Ru-substituting Sn at the [001] symmetric tilt Σ5 (310) grain boundary in CsCl-type RuAl, solute replacing Ru at 1.2 Å from the GB plane, coverage of 1 atom per 0.84 nm² | r2SCAN (remark: not checked against measurements) | solute binding energy relative to a substitutional site in bulk RuAl, negative if bound: 0.63 eV